Ba2ScAuSe6 (Fm-3m) by MACE-MPA-0 (machine-learned potential) -> volume 28.5 Å³ per atom
Sc3PSe2 (C2/c) by PBEsol -> volume 19.2 Å³ per atom
In4BNAs4 (R3m) by PBEsol -> formation enthalpy 0.16 eV/atom
MnAl2Si (P63/mmc) by MACE-MPA-0 (machine-learned potential) (remark: without LO-TO splitting) -> highest Γ-point phonon frequency 367 cm⁻¹
MgMn2Hg2Te5 (Imm2), lattice parameters set to MgCd2Hg2Te5 values by r²SCAN -> hole effective mass (harmonic mean over directions) 0.207 mₑ, maximum atom-resolved spin moment 4.449 Bohr magnetons
Fe7Co2 (P-3m1), biaxially strained by +1.5% in the (0001) plane by optPBE-vdW -> magnetic moment per atom 2.35 μB/atom
NpPd2Si2 (I4/mmm) by AM05 (remark: not the ground state) -> magnetic moment per atom 0.73 μB/atom
ordered In2Se0.5S0.5 (R-3m), pressure: 4 GPa by HSE06 -> calculated bandgap 0.00 eV
TlAlPAs (I41md), lattice parameters set to ScAlPAs values by r²SCAN -> density of states within about 0.2 eV of the Fermi energy 0.359 states/eV per atom
Ru4CuPt3Al8 (I4/mmm) by PET-OMat-S (machine-learned potential) -> formation enthalpy -0.81 eV/atom
Pt4Ag3Sn (I4/mmm) by r2SCAN+rVV10 -> volume 16.3 Å³ per atom
HfO3 (Cmcm), (010) plane strained biaxially by +1%, remaining dimensions unchanged by MS0 -> median energy of optical transitions 9.939 eV